Compound & Symmetry & Case & Theory & Remark & Result \\
\hline
TiNi$_{4}$Sn$_{3}$ & I4/mmm, no. 139 & - & BEEF-vdW & - & density of states within about 0.2 eV of the Fermi energy 0.490 states/eV per atom \\
CoCuInSb & P2/m, no. 10 & +1.6% uniaxial deformation along [010], cell otherwise fixed & DFT-r2SCAN & - & density of states within about 0.2 eV of the Fermi energy 0.476 states/eV per atom; E(ε) − E(0) 2.132 meV per atom; stress along the uniaxial loading direction (positive for tension) 2.621 GPa \\
ZrPt$_{2}$Se$_{3}$Te$_{3}$ & P3m1, no. 156 & - & HSE06+D3(BJ) & - & density of states within about 0.2 eV of the Fermi energy 0.158 states/eV per atom \\
HfFe$_{4}$Cu & F$\bar{4}$3m, no. 216 & - & DFT-PBEsol & - & density of states within about 0.2 eV of the Fermi energy 1.018 states/eV per atom; spin polarisation of the electronic states near the Fermi level -14.84 %; G$_{H}$ 98.81 GPa; Young's modulus (Voigt–Reuss–Hill average) 252.1 GPa; elastic tensor component C$_{11}$ 296.3 GPa; elastic tensor component C$_{12}$ 133.0 GPa \\
TiSTe & P3m1, no. 156 & - & DFT (LDA) & - & density of states within about 0.2 eV of the Fermi energy 0.466 states/eV per atom \\
CdCo2Nd & Pmma & - & DFT-PBEsol & 4f moments left out & density of states within about 0.2 eV of the Fermi energy 1.120 states/eV per atom; spin polarisation of the electronic states near the Fermi level -42.12 %; largest local spin magnetic moment μ$_{spin}$ 1.404 μ_B \\
HfTa$_{2}$VC$_{3}$ & R3m, no. 160 & (0001) in-plane biaxial strain of -1% & DFT-PBEsol & - & density of states within about 0.2 eV of the Fermi energy 0.721 states/eV per atom; E(ε) − E(0) 3.272 meV per atom; ⟨σ$_{∥}$⟩ (tension positive) -4.550 GPa \\
MgCdHg2S4 & P4mm & - & DFT (LDA) & - & density of states within about 0.2 eV of the Fermi energy 0.291 states/eV per atom \\
YNi$_{2}$P$_{2}$ & P4/nmm, no. 129 & at the lattice parameters of YIr$_{2}$P$_{2}$ & SCAN & - & density of states within about 0.2 eV of the Fermi energy 0.386 states/eV per atom \\
AlTaNi$_{2}$ & P4/mmm, no. 123 & - & mBEEF & - & density of states within about 0.2 eV of the Fermi energy 0.617 states/eV per atom; mean Fermi velocity ⟨v$_{F}$⟩ 5.176 10⁵ m/s \\
Ba$_{2}$SbGeAs & P2$_{1}$/m, no. 11 & at the lattice parameters of Ba$_{2}$SbSnAs & DFT-PBEsol & doubtful & density of states within about 0.2 eV of the Fermi energy 0.127 states/eV per atom \\
B1 InP & - & - & r2SCAN+D3(BJ) & - & density of states within about 0.2 eV of the Fermi energy 0.500 states/eV per atom; mean Fermi velocity ⟨v$_{F}$⟩ 7.149 10⁵ m/s \\